Q: What does DFT-PBEsol give for MoPt$_{3}$Si$_{2}$ (P4/mmm, tetragonal)?
A: The bulk modulus is 239 GPa.

Q: What does MACE-MPA-0 (machine-learned potential) give for NbCuAl (Imma, orthorhombic)?
A: The bulk modulus is 136 GPa.

Q: What does DFT-PBEsol give for Mo$_{2}$Ag$_{2}$NiAl$_{3}$ (P4mm, tetragonal)?
A: The bulk modulus is 160 GPa.

Task: estimate the DFT-r2SCAN result for ZrCo$_{3}$Al$_{2}$ (P4/mmm, tetragonal).
Answer: bulk modulus 180 GPa

Task: estimate the PET-OMAD-S (machine-learned potential) result for Pd3Hf (Pm-3m).
Answer: bulk modulus 176 GPa

Task: estimate the DFT-r2SCAN result for Hf$_{3}$NiP (Cmcm, orthorhombic).
Answer: bulk modulus 141 GPa

Q: What does DFT-r2SCAN give for Y$_{3}$FeInS$_{7}$ (P6$_{3}$, hexagonal)?
A: The bulk modulus is 68 GPa.

Q: What does SevenNet-l3i5 (machine-learned potential) give for ZrMn2P2 (I4/mmm) (remark: doubtful: it relaxed to a cell whose proportions differ from the given one's by over 8%)?
A: The bulk modulus is 196 GPa.

Task: estimate the DFT-HSE06 result for CoPtPd$_{2}$ (Pmmm, orthorhombic).
Answer: bulk modulus 181 GPa

Task: estimate the PET-OMat-S (machine-learned potential) result for MgHg$_{5}$SeTe$_{5}$ (P3m1, trigonal).
Answer: bulk modulus 33 GPa

Q: What does DFT-PBEsol give for YNiCu (Pmma)?
A: The bulk modulus is 98 GPa.

Task: estimate the PET-MAD-S 1.6 (machine-learned potential) result for Ti$_{2}$V$_{2}$Cu$_{3}$ (P3m1, trigonal).
Answer: bulk modulus 141 GPa

Q: What does DFT-PBEsol give for NaGaAs (C2/m, monoclinic)?
A: The bulk modulus is 36 GPa.

Q: What does DFT-r2SCAN give for KPH (P1, triclinic)?
A: The bulk modulus is 13 GPa.

Q: What does DFT-PBEsol give for Hf$_{4}$BO$_{3}$ (Pm$\bar{3}$m, cubic) (in the Hf$_{4}$BN$_{3}$ lattice)?
A: The bulk modulus is 219 GPa.

Task: estimate the r2SCAN+D3(BJ) result for 1T-PtS$_{2}$.
Answer: bulk modulus 51 GPa